DFT results

crystal	space group	system	method	remark	result
smithsonite (ZnCO3)	-	substitutional sulfur impurity at the oxygen site (S(O))	r²SCAN with HSE06 band edges	further charges may be stable	photoluminescence linewidth at 300 K for recombination of a conduction-band electron with the defect in charge state +1 0.65 eV
trigonal ordered CdTe0.2Se0.8	P3m1	selenium monovacancy (V(Se)), at (0, 0, 0.12), Wyckoff 1a	r²SCAN+rVV10 with HSE06 band edges	further charges may be stable	FWHM at 300 K of the luminescence from hole capture by a centre of charge +1 0.29 eV
monoclinic ordered BeSiAs1.5P0.5	C2	phosphorus monovacancy (V(P))	r²SCAN with HSE06 band edges	-	FWHM at 300 K of the luminescence from hole capture by a centre of charge 0 0.22 eV
cubic Mg3BiN	Pm-3m	substitutional cobalt impurity at the magnesium site (Co(Mg))	r²SCAN with HSE06 band edges	-	FWHM at 300 K of the luminescence from hole capture by a centre of charge -1 0.31 eV
Al2CS	P-4m2	Fe on Al's site	r²SCAN with HSE06 band edges	-	FWHM at 300 K of the luminescence from hole capture by a centre of charge 0 0.33 eV
3C-SiC	F-43m	Mo on Si's site	HSE06	-	FWHM at 300 K of the luminescence from hole capture by a centre of charge 0 0.41 eV
rutile HfO2	P42/mnm	substitutional sulfur impurity at the oxygen site (S(O))	r²SCAN with HSE06 band edges	further charges may be stable	photoluminescence linewidth at 300 K for recombination of a conduction-band electron with the defect in charge state +2 1.02 eV
La2Hf2O7 pyrochlore	-	substitutional magnesium impurity at the lanthanum site (Mg(La))	r²SCAN with HSE06 band edges	-	photoluminescence linewidth at 300 K for recombination of a conduction-band electron with the defect in charge state 0 0.68 eV